Simulation summary

| crystal | space group | case | method | result |
|---|---|---|---|---|
| tetragonal RuBi4I2 | No. 87 | hole-type charge carriers | HSE06+SOC | Seebeck coefficient at 600 K (doping 1e+18 per cm³) 670 μV/K; Seebeck coefficient at 600 K (doping 1e+19 per cm³) 528 μV/K; Seebeck coefficient at 600 K (doping 1e+20 per cm³) 329 μV/K; Seebeck coefficient at 600 K (doping 1e+21 per cm³) 121 μV/K |
| Ba2HfS4 | I4/mmm | holes | HSE06+SOC | Seebeck coefficient at 900 K (doping 1e+18 per cm³) 786 μV/K; Seebeck coefficient at 900 K (doping 1e+19 per cm³) 588 μV/K; Seebeck coefficient at 900 K (doping 1e+20 per cm³) 391 μV/K; Seebeck coefficient at 900 K (doping 1e+21 per cm³) 203 μV/K |